Cd<sub>3</sub>SnSe<sub>4</sub> (I-42m, tetragonal), +2% uniaxial strain along [100], other dimensions held / DFT (PBEsol) / energy difference ΔE with respect to the unstrained lattice: 2.031 meV/atom / uniaxial tensile stress (negative in compression): 1.071 GPa
ordered Si<sub>0.5</sub>Ge<sub>0.125</sub>Sn<sub>0.375</sub> (P2, monoclinic), +2.4% uniaxial strain along [001] / PET-MAD-S 1.6 (machine-learned potential) / energy difference ΔE with respect to the unstrained lattice: 3.097 meV/atom / uniaxial tensile stress (negative in compression): 1.650 GPa